Calculated properties

crystal; space group; case; theory; cell volume per atom [Å³/atom]
PbGe9; No. 44; -1.5% uniaxial strain along [100]; DFT-PBEsol; 25.3